1. amorphous indium gallium zinc oxide with an atomic ratio of In:Ga:Zn = 2:3:1, O atom (bonded to 2 In and 2 Ga; 2.45 Å from the defect) at an O vacancy holding one H (charge -1; as H on metal; the missing O was bonded to 2 In and 2 Ga; nearest metals Ga at 1.8 Å, In at 2.4 Å, Ga at 2.5 Å, In at 3.1 Å and In at 3.3 Å): LAK on r²SCAN geometries (remark: such values missed their lab check; a learned potential made the glass; it may ionize in a larger cell; metals trap two of the electrons, and in HSE06 such forms are almost never as stable as charge +1) quadrupole coupling C_Q of ¹⁷O 3.75 MHz
2. amorphous In-Ga oxide (In:Ga = 1:5), O atom (bonded to 1 In and 2 Ga; 3.63 Å from the defect) at an O vacancy holding one H (charge -1; as H on metal; the missing O was bonded to 1 In and 2 Ga; nearest metals Ga at 1.3 Å, Ga at 1.8 Å, In at 2.4 Å, Ga at 3.1 Å and Ga at 3.6 Å): HSE06 on r²SCAN geometries (remark: such values missed their lab check; a learned potential made the glass; the structure isn't a minimum in HSE06; it may ionize in a larger cell; metals trap two of the electrons, and in HSE06 such forms are almost never as stable as charge +1) quadrupole coupling C_Q of ¹⁷O 4.98 MHz
3. am-Ga2O3, O atom (bonded to 3 Ga; 2.69 Å from the defect) at an O vacancy (charge +2; the missing O was bonded to 4 Ga; nearest metals Ga at 2.1 Å, Ga at 2.2 Å, Ga at 2.3 Å, Ga at 2.5 Å and Ga at 3.4 Å): r²SCAN (remark: such values missed their lab check; a learned potential made the glass) quadrupole coupling C_Q of ¹⁷O 4.75 MHz, field-gradient asymmetry η 0.79
4. amorphous In-Ga-Zn oxide (In:Ga:Zn = 1:4:1), O atom (bonded to 1 In, 1 Ga and 2 Zn at 1.88 to 2.42 Å), defect-free, quenched sample 3: LAK on r²SCAN geometries (remark: such values missed their lab check; a learned potential made the glass) quadrupole coupling C_Q of ¹⁷O 4.50 MHz
5. amorphous InGaZnO4 cooled from the melt at 3 K/ps, O atom (bonded to 2 In and 1 Zn; to 3 In and 1 Zn without the defect; 3.92 Å from the defect) at an O vacancy (charge +2; the missing O was bonded to 2 In and 1 Ga; nearest metals In at 2.0 Å, Ga at 2.1 Å, Ga at 2.5 Å, In at 2.7 Å and Ga at 3.3 Å): HSE06 on r²SCAN geometries (remark: such values missed their lab check; a learned potential made the glass; the sign means little, as η is near 1) quadrupole coupling C_Q of ¹⁷O -3.52 MHz
6. amorphous In-Ga-O with In:Ga = 2:1, O atom (bonded to 4 In; 3.54 Å from the defect) at interstitial H (charge -1; as H on metal; nearest metals In at 1.8 Å, In at 2.0 Å, In at 2.1 Å, Ga at 3.2 Å and In at 3.5 Å): LAK on r²SCAN geometries (remark: such values missed their lab check; a learned potential made the glass; usually not the lowest form at this charge) quadrupole coupling C_Q of ¹⁷O 1.54 MHz
7. amorphous In-Ga-Zn oxide (In:Ga:Zn = 1:2:1), O atom (bonded to 1 In, 1 Ga and 2 Zn; 3.76 Å from the defect) at an O vacancy holding one H (charge +1; as H on metal; the missing O was bonded to 1 In and 2 Zn; nearest metals Zn at 1.9 Å, In at 1.9 Å, Zn at 1.9 Å, Ga at 3.5 Å and Ga at 3.7 Å): HSE06 on r²SCAN geometries (remark: such values missed their lab check; a learned potential made the glass; includes a lasting rearrangement of the glass; the sign means little, as η is near 1) quadrupole coupling C_Q of ¹⁷O -1.17 MHz
8. amorphous indium gallium zinc oxide with an atomic ratio of In:Ga:Zn = 4:1:1, O atom (bonded to 1 In, 1 Ga and 1 Zn; 3.79 Å from the defect) at interstitial H (charge -1; as a hydroxyl; nearest metals Ga at 2.4 Å, In at 2.7 Å, In at 2.7 Å, In at 2.9 Å and In at 3.1 Å): r²SCAN (remark: such values missed their lab check; a learned potential made the glass; metals trap two of the electrons, and in HSE06 such forms are almost never as stable as charge +1; includes a lasting rearrangement of the glass) quadrupole coupling C_Q of ¹⁷O 5.11 MHz, field-gradient asymmetry η 0.21
9. amorphous In-Zn oxide (In:Zn = 2:1), O atom (bonded to 4 In; 3.43 Å from the defect) at interstitial H (charge +1; as a hydroxyl; nearest metals Zn at 2.3 Å, In at 2.6 Å, In at 2.7 Å, In at 2.8 Å and In at 3.0 Å): LAK on r²SCAN geometries (remark: such values missed their lab check; a learned potential made the glass; the sign means little, as η is near 1) quadrupole coupling C_Q of ¹⁷O -1.00 MHz
10. amorphous Ga-Zn-O with Ga:Zn = 1:2, O atom (bonded to 2 Ga and 2 Zn; 2.47 Å from the defect) at an O vacancy holding one H (charge +1; as H on metal; the missing O was bonded to 1 Ga and 3 Zn; nearest metals Ga at 1.8 Å, Zn at 2.3 Å, Zn at 2.4 Å, Zn at 2.5 Å and Zn at 3.6 Å): r²SCAN (remark: such values missed their lab check; a learned potential made the glass) quadrupole coupling C_Q of ¹⁷O -2.20 MHz, field-gradient asymmetry η 0.59
11. amorphous In-Zn oxide (In:Zn = 1:3), O atom (bonded to 4 Zn at 1.89 to 2.04 Å), defect-free, quenched sample 7: LAK on r²SCAN geometries (remark: such values missed their lab check; a learned potential made the glass) quadrupole coupling C_Q of ¹⁷O 3.55 MHz
12. amorphous Ga-Zn-O with Ga:Zn = 2:1, O atom (bonded to 3 Ga; 3.14 Å from the defect) at an O vacancy (charge 0; the missing O was bonded to 2 Ga and 1 Zn; nearest metals Zn at 1.3 Å, Ga at 1.6 Å, Ga at 2.8 Å, Ga at 3.2 Å and Ga at 3.5 Å): HSE06 on r²SCAN geometries (remark: such values missed their lab check; a learned potential made the glass; includes a lasting rearrangement of the glass) quadrupole coupling C_Q of ¹⁷O 5.76 MHz